First-principles data

crystal	case	theory	E$_{mix}$ (reference: InGaSe$_{2}$ and InAlSe$_{2}$ sheets of the same type) [meV atom⁻¹]
In3Al2GaSe6	sheet	PET-MAD-S 1.6 (machine-learned potential)	-9.576